Calculated properties

r²SCAN gives the (001) surface of Sc16RhAl47 (I4/mmm) a specific surface energy of 1.52 J/m2.
r²SCAN predicts that the (211) surface of CaAg8Mg15Ga8Te32 (I-4) has a specific surface energy of 0.42 J/m2.
r²SCAN predicts that the (151) surface of YSc2Mg2 (Cmcm) has a specific surface energy of 1.02 J/m2.
r²SCAN gives the (110) surface of Fe7Co (Im-3m) a specific surface energy of 2.56 J/m2.
r²SCAN gives the (110) surface of Cr3Ir (Pm-3n) a specific surface energy of 2.44 J/m2.
r²SCAN gives the (110) surface of IrCuB (Fdd2) a specific surface energy of 1.82 J/m2.
r²SCAN predicts that the (121) surface of calcium chloride (CaCl2) (Pbca) has a specific surface energy of 0.28 J/m2.
r²SCAN predicts that the (10-11) surface of ZrTiInN (P-3m1) has a specific surface energy of 1.59 J/m2.